First-principles data

ordered BaCa$_{4}$Zn$_{0.5}$Cd$_{0.5}$ (space group I4/mmm, No. 139); GGA-PBEsol; v$_{L}$ (polycrystal) 3.381 km/s; speed of sound (shear waves, polycrystal) 1.906 km/s; θ$_{D}$ from the mean sound velocity 188.1 K
Pt10GaSn (space group P-1); GGA-PBEsol; v$_{L}$ (polycrystal) 4.091 km/s; speed of sound (shear waves, polycrystal) 1.661 km/s; θ$_{D}$ from the mean sound velocity 225.5 K
Sc$_{5}$AgS$_{8}$ (space group F$\bar{4}$3m, No. 216); PET-OMAD-S+D3(BJ) (machine-learned potential); v$_{L}$ (polycrystal) 5.395 km/s; speed of sound (shear waves, polycrystal) 2.103 km/s; θ$_{D}$ from the mean sound velocity 258.6 K
InAl3P2SbAs (space group Amm2); GGA-PBEsol; v$_{L}$ (polycrystal) 5.355 km/s; speed of sound (shear waves, polycrystal) 2.938 km/s; θ$_{D}$ from the mean sound velocity 337.0 K
NiAlP (space group F$\bar{4}$3m, No. 216); MACE-MPA-0 (machine-learned potential); v$_{L}$ (polycrystal) 5.991 km/s; speed of sound (shear waves, polycrystal) 2.353 km/s; θ$_{D}$ from the mean sound velocity 331.4 K
Fe$_{2}$RuCo$_{3}$Ga$_{6}$ (space group C2/m, No. 12); GGA-PBEsol; v$_{L}$ (polycrystal) 5.953 km/s; speed of sound (shear waves, polycrystal) 3.221 km/s; θ$_{D}$ from the mean sound velocity 469.5 K
AlInGaBAs4 (space group Pm); GGA-PBEsol; v$_{L}$ (polycrystal) 5.131 km/s; speed of sound (shear waves, polycrystal) 2.915 km/s; θ$_{D}$ from the mean sound velocity 347.1 K
ordered Al$_{0.25}$Ga$_{0.75}$P$_{0.5}$As$_{0.25}$Sb$_{0.25}$ (space group Pmm2, No. 25); PET-MAD-S 1.6+D3(BJ) (machine-learned potential); v$_{L}$ (polycrystal) 5.216 km/s; speed of sound (shear waves, polycrystal) 3.006 km/s; θ$_{D}$ from the mean sound velocity 351.7 K